With DD-PBE0 on HSE06 geometries, we obtain for a complex of a sulfur atom occupying a carbon lattice site and a silicon-site vacancy in 4H-SiC (4H, charge state 0, total spin 1, on the h sites of C and of Si, close to Cs symmetry) a net unpaired spin on all carbon atoms combined of 1.88 electrons, a net unpaired spin on all sulfur atoms combined of 0.02 electrons and a net unpaired spin on all silicon atoms combined of 0.10 electrons.